DFT results

| Formula | Symmetry | Functional | Volume [Å³/atom] |
|---|---|---|---|
| orthorhombic Ag2Hg | Immm | r2SCAN+rVV10 | 18.3 |